First-principles data

Crystal  Symmetry  Case  Functional  Remark  me* [m0]
beta-FeSi2  -  biaxially strained by -3% in the (010) plane, cell otherwise fixed  r2SCAN  doubtful: two programs disagree under PBEsol  4.48
MgCdS2  P3m1  -  HSEsol  -  0.21
SrPtF6  Fm-3m  +4.5% biaxial strain in the (001) plane, other dimensions held  HSE06  doubtful  1.63
monoclinic Mg4CdSnS6  #10  at the lattice parameters of Mg4CdZnS6  SCAN  -  0.33
triclinic C16H4Cl4N4  #2  at 1.5 GPa  rVV10  -  1.84
tetragonal Ga3BP4  #121  at 6 GPa  GLLB-SC  -  0.31
rhombohedral LiScO2  #166  -  PBEsol+U  -  0.57
monoclinic Cs6GaBAs4  #5  -  HSE06  -  0.34
orthorhombic Mg2Be3Se4Te  #44  -  PBEsol  -  0.42
monoclinic KO2I  #15  -  PBEsol  -  0.96
monoclinic C20H12F2N4O4  #9  -  r2SCAN+D3(BJ)  doubtful: the cells may differ in a second way, such as a distortion that only some of them made, so their differences needn't come from the stated change  5.21
tetragonal Mg4ZnSeTe4  #119  -  vdW-DF2  -  0.15
tetragonal Na2Mg2AsP  #115  at the lattice parameters of Na2Cd2AsP  PBEsol  -  0.11
rhombohedral CsRbSn2O3  #166  strained +1.2% in shear between [1-100] and [0001]  r2SCAN-L  -  0.33
orthorhombic Sn2SeTe  #31  -  r2SCAN  -  0.22
monoclinic C7H3IN4  #4  -  LDA  doubtful  8.82